Calculated properties

reaction Ir(CH2CHCHCH2)Cp(g) + 2/11 (CH3)3CNH2(g) → Ir(s) + CpH(g) + 25/22 CH2CHCHCH2(g) + 2/11 HCN(g) by optB88-vdW//rev-vdW-DF2 (remark: this method missed its lab check, putting depositions too far uphill) → electronic reaction energy 0.01 eV, reaction free energy with each gas at 1 bar (200 °C) -1.09 eV, reaction free energy with each gas at 1 bar (300 °C) -1.30 eV, reaction free energy with each gas at 1 bar (400 °C) -1.51 eV
reaction Rh(hfac)(CO)2(g) + 9/4 N2H4(g) → Rh(s) + CO2(g) + 4 HCN(g) + 2 CO(g) + 1/4 N2(g) + 6 HF(g), hfac: hexafluoroacetylacetonate by RPBE//rev-vdW-DF2 (remark: this method missed its lab check, putting depositions too far uphill) → electronic reaction energy 0.60 eV, reaction free energy with each gas at 1 bar (200 °C) -7.51 eV, reaction free energy with each gas at 1 bar (300 °C) -9.01 eV, reaction free energy with each gas at 1 bar (400 °C) -10.52 eV
reaction Ti(CH3)2Cp2(g) + 4 SiH3Cl(g) → TiSi2(s) + 2 SiCl2(g) + 5 C2H4(g) + 2 CH4(g) by optB88-vdW//rev-vdW-DF2 (remark: this method missed its lab check, putting depositions too far uphill) → electronic reaction energy 1.25 eV, reaction free energy with each gas at 1 bar (200 °C) -1.27 eV, reaction free energy with each gas at 1 bar (300 °C) -1.89 eV, reaction free energy with each gas at 1 bar (400 °C) -2.50 eV
reaction MoBr4(g) + 4 SiH3Cl(g) → MoSi2(s) + SiBr4(g) + SiCl4(g) + 6 H2(g) by rev-vdW-DF2 (remark: this method missed its lab check, putting depositions too far uphill) → electronic reaction energy -4.12 eV, reaction free energy with each gas at 1 bar (200 °C) -5.21 eV, reaction free energy with each gas at 1 bar (300 °C) -5.40 eV, reaction free energy with each gas at 1 bar (400 °C) -5.59 eV
the reaction Co(tmeda)Cl2(g) + 2 HCOOH(g) → Co(s) + CH3N(CH3)CHCHN(CH3)CH3(g) + 2 CO2(g) + 2 H2(g) + 2 HCl(g), tmeda: tetramethylethylenediamine by optB88-vdW//rev-vdW-DF2 (remark: this method missed its lab check, putting depositions too far uphill) → electronic reaction energy 1.85 eV, reaction free energy with each gas at 1 bar (200 °C) -1.24 eV, reaction free energy with each gas at 1 bar (300 °C) -1.75 eV, reaction free energy with each gas at 1 bar (400 °C) -2.26 eV
reaction Cu(hfac)(vtms)(g) + 7/2 [AlH(CH3)2]2(g) → CuAl2(s) + Al(hfac)(CH3)2(g) + 4 Al(CH3)3(g) + vtms(g) + 7/2 H2(g), hfac: hexafluoroacetylacetonate, vtms: vinyltrimethylsilane, SiC5H12 by rev-vdW-DF2 (remark: this method missed its lab check, putting depositions too far uphill) → electronic reaction energy -0.20 eV, reaction free energy with each gas at 1 bar (200 °C) -3.89 eV, reaction free energy with each gas at 1 bar (300 °C) -4.60 eV, reaction free energy with each gas at 1 bar (400 °C) -5.31 eV
the reaction Cu(hfac)2(g) + CH3CH(CH3)OH(g) → Cu(s) + 2 Hhfac(g) + CH3C(CH3)O(g), Hhfac: hexafluoroacetylacetone (enol), hfac: hexafluoroacetylacetonate by rev-vdW-DF2 (remark: this method missed its lab check, putting depositions too far uphill) → electronic reaction energy -0.32 eV, reaction free energy with each gas at 1 bar (200 °C) -1.39 eV, reaction free energy with each gas at 1 bar (300 °C) -1.59 eV, reaction free energy with each gas at 1 bar (400 °C) -1.79 eV
reaction Pt(CH3)2(CO)2(g) + chd(g) → Pt(s) + C6H6(g) + 2 CO(g) + 2 CH4(g), chd: 1,3-cyclohexadiene by r2SCAN+rVV10//rev-vdW-DF2 (remark: this method missed its lab check, putting depositions too far uphill) → electronic reaction energy -0.99 eV, reaction free energy with each gas at 1 bar (200 °C) -2.87 eV, reaction free energy with each gas at 1 bar (300 °C) -3.23 eV, reaction free energy with each gas at 1 bar (400 °C) -3.58 eV
the reaction WO2Cl2(g) + 1/4 (CH3)3CNH2(g) → W(s) + CO2(g) + 2 HCl(g) + 1/4 NH3(g) by optB88-vdW//rev-vdW-DF2 (remark: this method missed its lab check, putting depositions too far uphill) → electronic reaction energy 2.37 eV, reaction free energy with each gas at 1 bar (200 °C) 0.99 eV, reaction free energy with each gas at 1 bar (300 °C) 0.74 eV, reaction free energy with each gas at 1 bar (400 °C) 0.49 eV
reaction Zr(N(CH3)2)4(g) + 3/2 [Al(N(CH3)2)3]2(g) → ZrAl3(s) + 13 CH3NCH2(g) + 13/2 H2(g) by r2SCAN+rVV10//rev-vdW-DF2 (remark: this method missed its lab check, putting depositions too far uphill) → electronic reaction energy 22.48 eV, reaction free energy with each gas at 1 bar (200 °C) 7.88 eV, reaction free energy with each gas at 1 bar (300 °C) 5.33 eV, reaction free energy with each gas at 1 bar (400 °C) 2.77 eV
reaction Sc(Me-amd)Cp2(g) + 1/2 Si2Cl6(g) → ScSi(s) + 2 CpH(g) + 2 C2H2(g) + N2(g) + 3 HCl(g), Me-amd: N,N'-dimethylacetamidinate by optB88-vdW//rev-vdW-DF2 (remark: this method missed its lab check, putting depositions too far uphill) → electronic reaction energy 10.82 eV, reaction free energy with each gas at 1 bar (200 °C) 5.58 eV, reaction free energy with each gas at 1 bar (300 °C) 4.63 eV, reaction free energy with each gas at 1 bar (400 °C) 3.69 eV
the reaction Mo(CH2CHCH2)Cp(CO)2(g) + 7 O2(g) → Mo(s) + 6 CO2(g) + 4 CO(g) + 5 H2(g) by optB88-vdW//rev-vdW-DF2 (remark: this method missed its lab check, putting depositions too far uphill) → electronic reaction energy -23.85 eV, reaction free energy with each gas at 1 bar (200 °C) -29.06 eV, reaction free energy with each gas at 1 bar (300 °C) -29.96 eV, reaction free energy with each gas at 1 bar (400 °C) -30.86 eV
reaction 1/3 ScSi(s) + SiH3Cl(g) → 1/3 ScCl3(s) + 4/3 Si(s) + 3/2 H2(g) by optB88-vdW//rev-vdW-DF2 (remark: not checked against measurements) → electronic reaction energy -1.24 eV, reaction free energy with each gas at 1 bar (200 °C) -1.34 eV, reaction free energy with each gas at 1 bar (300 °C) -1.36 eV, reaction free energy with each gas at 1 bar (400 °C) -1.38 eV
the reaction 3/2 [RhCl(CO)2]2(g) + 11/4 Si2H6(g) → Rh3Si4(s) + 3/2 SiCl2(g) + 6 CO(g) + 33/4 H2(g) by rev-vdW-DF2 (remark: this method missed its lab check, putting depositions too far uphill) → electronic reaction energy -1.26 eV